- orthorhombic TaNbPt2 [Cmmm]: r²SCAN unscreened plasma energy of free electrons 6.47 eV, least unscreened plasma energy over polarisations 6.21 eV, lowest plasmon 13.86 eV, plasmonic quality −ε1/ε2 at 633 nm 0.19, sunlight absorbed by an opaque piece 37 %, daylight through a 10 nm film 16 %
- orthorhombic La4BiNS2 [Cmcm]: r2SCAN+rVV10 unscreened plasma energy of free electrons 2.07 eV, least unscreened plasma energy over polarisations 1.22 eV, lowest plasmon 12.09 eV, sunlight absorbed by an opaque piece 65 %, daylight through a 10 nm film 53 %, width of hyperbolic range 0.17 eV